gas-phase reaction SbMe2(OiPr) → SbMe2 + OiPr by a collision-limit estimate on PBE0-D3(BJ) (remark: not checked against measurements) → log10 of an upper bound on the high-pressure rate constant in s⁻¹ (200 °C) -12.0, log10 of an upper bound on the high-pressure rate constant in s⁻¹ (300 °C) -6.5, log10 of an upper bound on the high-pressure rate constant in s⁻¹ (400 °C) -2.7
gaseous SnMe3I, name: iodotrimethyltin by ωB97X-D3(BJ) → zero-point energy 2.980 eV
clean Si(100)-p(2×2) with buckled dimers, O atom (bonded to S, and to Si of the surface) of intact adsorbed SOCl2, surface coverage 0.85 nm⁻² by PBEsol ΔSCF on r2SCAN+rVV10 geometries (remark: not checked against measurements; at best metastable, as a reacted form is lower; a bond of the surface opens; less sure, as electrons probably drifted into a level that the hole pulls down) → core-level O 1s binding-energy shift (relative to O bonded to S in gaseous SOCl2) -2.03 eV
Ta-terminated rock-salt TaN(111) / MnP-type NiSi(010) junction, stack order bottom → top, 10:3 coincidence-lattice match, strained by at most 1.7%, twist angle 7° between consecutive crystals' close-packed rows by r2SCAN + Landauer transport (remark: this method missed its lab check on sharp joins of pure metals; an idealized interface; may not be converged; a lower structure may exist) → specific resistance 2.33 fΩ m², mean electron reflection probability (incident from the lower TaN) 83.2 %, mean electron reflection probability (incident from the upper NiSi) 48.4 %, Landauer conductance per area 0.2823 ×10¹⁵ S/m²
Σ43 (335)[1-10] symmetric tilt grain boundary in CsCl-type RuAl by RPBE (remark: not checked against measurements; may depend on the cell's size) → work of separation 3.64 J/m²
polar o-phase (Pca21) HfO$_2$ (011) film with 8 layers of metal ions and vacuum on both sides, P ∥ c, 1 H$_2$O(ads) per face, 37 Å² cell by LDA on r2SCAN+rVV10 geometries (remark: the same calculation in r2SCAN+rVV10 missed its lab check; includes the effect of the field from its faces' net charge; rough, as the bare film leaves this phase) → energy change from the bare film (per H2O taken up, negative if favorable) -1.367 eV
monoclinic ZrO2 in P21/c, Pd on Zr's site, charge 0 by r2SCAN meta-GGA (remark: such values missed their lab check, which had only other elements) → initial-state Zr 3d binding-energy shift from the perfect crystal (one atom 3.2 Å from the defect's centre) 0.03 eV, initial-state Zr 3d binding-energy shift from the perfect crystal (one atom 3.3 Å from the defect's centre) 0.10 eV, initial-state Zr 3d binding-energy shift from the perfect crystal (one atom 3.4 Å from the defect's centre, the lower in value of 2 sorts there) -0.02 eV, initial-state Zr 3d binding-energy shift from the perfect crystal (one atom 3.4 Å from the defect's centre, the higher in value of 2 sorts there) 0.04 eV, initial-state Zr 3d binding-energy shift from the perfect crystal (one atom 3.6 Å from the defect's centre) -0.10 eV, initial-state Zr 3d binding-energy shift from the perfect crystal (one atom 3.7 Å from the defect's centre) -0.20 eV
NHNH* → 2 NH* on Hf/N-terminated HfN(100) by RPBE//rev-vdW-DF2 (remark: not checked against measurements; the program warned about an electronic state) → reaction energy (each species adsorbed separately) -0.83 eV
gaseous AlCl2(OMe), name: dichloro(methoxo)aluminium by binary-encounter-Bethe (BEB) theory on Hartree-Fock orbitals with an ωB97M-V threshold (remark: not checked against measurements) → total electron-impact ionization cross section at 100 eV 12.4 Å², total electron-impact ionization cross section at 200 eV 9.82 Å², total electron-impact ionization cross section at 500 eV 5.73 Å², total electron-impact ionization cross section at 1000 eV 3.46 Å²
FSG (SiOF) with 7 at.% F (modeled as Si$_{36}$F$_8$O$_{68}$), reaction Si-O + HF → Si-F + H-O of one molecule with one Si-O bond, for cleavage of one 1.63 Å bond selected for a low transition-state energy, where the attacked Si has 4 O neighbors and the departing O has 2 Si neighbors, with an Si–O–Si angle of 132° by r2SCAN+rVV10 (remark: this method missed its lab check on reaction energies; the glass is a bond-switching model) → reaction energy (from the free gas and the empty glass, negative if favourable) 0.06 eV
amorphous InGaZnO4 of low density (5.24 g/cm³), O atom (bonded to 2 In, 1 Ga and 1 Zn; 2.90 Å from the defect) at an O vacancy holding two H (charge +2; as one H on metal and a hydroxyl; the missing O was bonded to 2 In and 2 Zn; nearest metals In at 2.0 Å, In at 2.2 Å, Zn at 2.2 Å, Zn at 2.3 Å and Ga at 3.4 Å) by HSE06 on r2SCAN geometries (remark: such values missed their lab check; a learned potential made the glass) → quadrupole coupling C_Q of ¹⁷O 1.89 MHz
erbium-doped wurtzite GaN (25% of cation sites), fully relaxed, single Ga$_{36}$Er$_{12}$N$_{48}$ SQS by DFT (PBEsol) (remark: not checked against measurements) → static permittivity perpendicular to c (at fixed strain) 11.26, static permittivity along c (at fixed strain) 13.68
adsorbate-free AlN(10$\bar{1}$0), etch step CH3F(g) → CH3 (on 1 N) + F (on 1 Al) (CH3F breaking its C-F bond), cell area 0.93 nm² by r2SCAN+rVV10 (remark: charges from the smooth valence density) → Bader charge of the reacting Al atom at the transition state 2.44 e, Bader charge of the reacting N atom at the transition state -2.15 e, Bader charge of the reacting C atom at the transition state 0.07 e, Bader charge of the reacting F atom at the transition state -0.77 e
SiMe4 adsorbed on β-Si3N4(0001) with 6.0 OH and 6.0 NH per nm², coverage 0.67 × 10¹⁴ cm⁻², molecular state by RPBE-D3//r2SCAN+rVV10 (remark: not checked against measurements; the surface is metastable, as it has a lower form) → adsorption energy (negative if bound) -0.38 eV
ZrO$_2$ (polar orthorhombic, No. 29) doped with Lu and Nb on 6.25% and 6.25% of the cation sites respectively, zero pressure, single Zr$_{28}$Lu$_2$Nb$_2$O$_{64}$ SQS realization, uniform (no nucleation or domain walls) switching through the tetragonal phase by HSE06 on r2SCAN+rVV10 geometries (remark: not checked against measurements) → switching barrier 32.4 meV per formula unit
shorted PbTiO$_3$-based FeCAP (P4mm phase, (001) orientation) with Pt(001) electrodes, 17 cation planes thick, ending in TiO2, at -2% biaxial strain, fcc Pt strained to fit the film, abrupt single-domain model, planes counted from the interface that the polarization points away from by r2SCAN+rVV10 (remark: not checked against measurements) → density of states at the Fermi level in cation plane 13 0.00013 per eV per cation, density of states at the Fermi level in cation plane 14 0.00048 per eV per cation, density of states at the Fermi level in cation plane 15 0.0098 per eV per cation, density of states at the Fermi level in cation plane 16 0.027 per eV per cation, density of states at the Fermi level in cation plane 17 0.26 per eV per cation
gaseous Ir(N2), name: (dinitrogen)iridium by ωB97M-V//ωB97X-D3(BJ) → ground-state spin multiplicity 2
Rh$_2$Si (100) surface in Pnma, outer planes as cut: Rh/Rh/Rh/Rh at depths of 0.0/0.7/1.0/1.7 Å, axes: 5.5 × 3.9 × 7.4 Å by r2SCAN+rVV10//rev-vdW-DF2 (remark: not checked against measurements) → work function 4.3 eV
NbNiAs in Pnma, r²SCAN geometry, b < a < c setting by HSE06 + Boltzmann transport with a constant mean free path (remark: not checked against measurements) → transverse orbital magnetoresistance Δρ/ρ (averaged over three axes, with field times mean free path at 100 T nm) 8.7 %, transverse orbital magnetoresistance Δρ/ρ (averaged over three axes, with field times mean free path at 1000 T nm) 230 %, longitudinal orbital magnetoresistance Δρ/ρ (averaged over three axes, with field times mean free path at 100 T nm) 4.5 %, longitudinal orbital magnetoresistance Δρ/ρ (averaged over three axes, with field times mean free path at 1000 T nm) 44 %
Si$_{44}$N$_{62}$H$_{26}$ supercell representing amorphous SiN:H with 20 at% H, one triplet O2 molecule by r2SCAN+rVV10 (remark: not checked against measurements; the glass is a bond-switching model; the search can miss sites where the gas takes an electron or reacts) → solution energy at the lowest site (from the free gas, negative if bound, median over 5 cells) -0.07 eV, solution energy at the lowest site with zero-point energy (from the free gas, negative if bound, median over 5 cells) -0.03 eV
Si-terminated NbSi$_2$(10$\bar{1}$2) with an adlayer of (CH$_3$)$_3$CN, supercell area of 2.05 nm² by rev-vdW-DF2 (remark: not checked against measurements) → mean formation energy per adsorbate (3.9 per nm², against CH4(g), NH3(g) and H2(g)) 2.14 eV
regular Si-N bond near the interface of Si2N2O on Si(001), 2.2 Å into the amorphous Si2N2O from interface 1, total charge 0, reaction: Si-N + HF → Si-F + H-N by HSE06 hybrid DFT (remark: one path at one site in one model; the bonds that change differ from those named; may include a change elsewhere in the stack; more than one step, with one saddle converged; not checked against measurements) → forward barrier 0.57 eV, reverse barrier 2.42 eV
gas-phase EI fragmentation pathway ReOF$_4$ + e⁻ → ReOF$_3$ + F⁺ + 2e⁻ by ωB97M-V//ωB97X-D3(BJ) (remark: not checked against measurements) → thermochemical threshold energy at 0 K 22.06 eV
fluorinated α-Al$_2$O$_3$(0001) with 15.3 F/nm², ligand transfer F* + AlCl(CH3)2 → Cl* + AlF(CH3)2, which hands Cl to a top Al atom (originally bonded to 3 O and 3 F; already with 2 Cl in place of as many F), 1.37 nm² supercell by r2SCAN+rVV10 (remark: a surface atom is also pulled from its site; the product has a lower form) → length of the new Cl-Al bond in the product 2.08 Å